Calculated properties

Formula, System, Method, Remark, Result
V_Ga near the Al2O3/In0.5Ga0.5As(001) interface with As termination, "5.4 Å deep in In0.5Ga0.5As, interface 1, top As-terminated In0.5Ga0.5As(001)/Al2O3 interface", DFT (r2SCAN), one site in one model; a metastable level in HSE06; the defect moves or rebonds away from this site; the same calculation in HSE06 missed its lab check, Fermi level position above the In0.5Ga0.5As VBM where the stable charge state changes between 0 and -1 0.19 eV
V_As with H added near the fully strained In0.5Ga0.5As/InP(001) interface, "located in In0.5Ga0.5As, interface 1 at a distance of 0.8 Å", TASK, one site in one model; one charge is only metastable; its depth differs with its charge; the same calculation in HSE06 missed its lab check, Fermi level position above the In0.5Ga0.5As VBM where the stable charge state changes between +2 and 0 -0.01 eV